DFT results

MACE-MPA-0 (machine-learned potential) run on IrNiGe2(100) (space group Pmn2_1), 7.3 Å slab finished: surface energy = 1.4 J/m2
DFT-r2SCAN run on HfZrN2(11-20) (space group P-6m2), 4.8 Å slab (remark: doubtful: it includes the strain energy of another functional's geometry) finished: surface energy = 2.6 J/m2